{"compound": "SmMnSi (1 0 0) surface", "space_group": "#129", "system": "3.9 Å film", "method": "PBEsol", "workfunction [eV]": 2.86}
{"compound": "BaAg₂In₂ (1 0 0) surface", "space_group": "#129", "system": "9.5 Å film", "method": "vdW-DF3-opt1", "remark": "doubtful: the cells may differ in a second way, such as a distortion that only some of them made, so their differences needn't come from the stated change", "workfunction [eV]": 3.66}
{"compound": "SrSiAs₂O₈", "system": "(100)-oriented film, about 12 Å thick (on the ordered crystal's own axes), with Se for the outermost O", "method": "r2SCAN", "workfunction [eV]": 6.68}
{"compound": "CrMo₃C₂N₂ (112̄0) surface", "space_group": "#156", "system": "4.2 Å film", "method": "r2SCAN+rVV10", "workfunction [eV]": 4.25}
{"compound": "La₅FeAg₂ (0 1 0) surface", "space_group": "#55", "system": "6.1 Å film", "method": "HSE06", "workfunction [eV]": 3.07}
{"compound": "Rb2Pt3S4", "space_group": "Fmmm", "system": "(110) surface, 11.0 Å film", "method": "r2SCAN+rVV10", "workfunction [eV]": 4.17}
{"compound": "NbRuP (0 0 1) surface", "space_group": "#62", "system": "10.7 Å film", "method": "BEEF-vdW", "workfunction [eV]": 4.19}
{"compound": "La₄GeSb (0 0 1) surface", "space_group": "#11", "system": "8.6 Å film", "method": "PBEsol", "workfunction [eV]": 3.55}